1. TiMoC(11-20) surface [No. 156], 7.5 Å thick: r2SCAN+rVV10 (remark: doubtful: it includes the strain energy of another functional's geometry) surface energy γ 3.49 J m-2
2. Sn2AsI [R-3m], (11-20) surface, 6.4 Å film: PET-MAD-S 1.6 (machine-learned potential) surface energy γ 0.43 J m-2